Computed values

Compound	Case	Theory	Remark	Result
reaction of HfH(CH3O)3 with H2 to form HfH2(CH3O)2 and CH3OH in the gas phase	-	PBE0-D3(BJ)//ωB97X-D3(BJ)	the same calculation in ωB97M-V missed its lab check on transition metals' reaction enthalpies	molar reaction enthalpy ΔrH at T = 298 K 171.3 kJ/mol
the gas-phase ligand exchange TiF4 + GeH4 → TiHF3 + GeH3F	-	PBE0-D3(BJ)//ωB97X-D3(BJ)	not checked against measurements	molar reaction enthalpy ΔrH at T = 298 K 146.6 kJ/mol
gas-phase abstraction Rh(EtCp)(chd) + Br → Rh(cyclo[C(CHCH3)CHCHCHCH])(chd) + HBr	chd: 1,3-cyclohexadiene	PW6B95-D3(BJ)//ωB97X-D3(BJ)	the same calculation in ωB97M-V missed its lab check on transition metals' reaction enthalpies	molar reaction enthalpy ΔrH at T = 298 K 0.3 kJ/mol
the gas-phase protolysis SiF4 + CH3CH(CH3)OH → SiF3OCH(CH3)2 + HF	-	r2SCAN-D4//ωB97X-D3(BJ)	-	molar reaction enthalpy ΔrH at T = 298 K 26.7 kJ/mol
gas-phase reaction cyclo[C(CHCHO)CHCHCHCH] → cyclo[C(CHCO)CHCHCHCH] + H	-	PBE0-D3(BJ)	-	enthalpy change for the reaction at 298 K 289.7 kJ/mol; ΔS_reaction (T = 298 K, P = 1 bar) 119 J/(mol K)
reaction of PtCl2(CO)2 with PH3 to form Pt(PH2)Cl(CO)2 and HCl in the gas phase	-	CCSD(T)//ωB97X-D3(BJ)	the same calculation in ωB97M-V missed its lab check on transition metals' reaction enthalpies	molar reaction enthalpy ΔrH at T = 298 K -9.6 kJ/mol
the gas-phase protolysis Zn(C2H5)(NH2) + NH3 → Zn(NH2)2 + C2H6	-	PW6B95-D3(BJ)//ωB97X-D3(BJ)	-	molar reaction enthalpy ΔrH at T = 298 K -41.3 kJ/mol
bimolecular gas-phase insertion step GeH2 + PtCl2(CO)2 → Pt(GeH2Cl)Cl(CO)2	-	ωB97M-V//ωB97X-D3(BJ)	this method missed its lab check on transition metals' reaction enthalpies	molar reaction enthalpy ΔrH at T = 298 K -266.8 kJ/mol; ΔrG(100 °C, 1 bar) -208.8 kJ/mol; ΔrG(200 °C, 1 bar) -192.5 kJ/mol; ΔrG(300 °C, 1 bar) -176.3 kJ/mol; ΔrG(400 °C, 1 bar) -160.1 kJ/mol
the gas-phase protolysis Rh(CH2CHCH2)(CO)2 + HBr → RhBr(CO)2 + CH3CHCH2	-	PBE0-D3(BJ)//ωB97X-D3(BJ)	the same calculation in ωB97M-V missed its lab check on transition metals' reaction enthalpies	molar reaction enthalpy ΔrH at T = 298 K 10.4 kJ/mol
the gas-phase reaction Mo(CO)5 + SiH3NHSiH3 → MoH(N(SiH3)2)(CO)5	second reactant: a molecular model of an imide bridge; surface modeled: silicon nitride	PBE0-D3(BJ)//ωB97X-D3(BJ)	not checked against measurements; the path may end in a higher isomer of the product	molar reaction enthalpy ΔrH at T = 298 K 30.0 kJ/mol
the gas-phase ligand exchange Ga(C2H5)3 + GeH4 → GaH(C2H5)2 + GeH3CH2CH3	-	r2SCAN-D4//ωB97X-D3(BJ)	not checked against measurements	molar reaction enthalpy ΔrH at T = 298 K 0.6 kJ/mol
the gas-phase ligand exchange ScCl3 + BBr3 → ScBrCl2 + BBr2Cl	-	CCSD(T)//ωB97X-D3(BJ)	not checked against measurements	molar reaction enthalpy ΔrH at T = 298 K -10.7 kJ/mol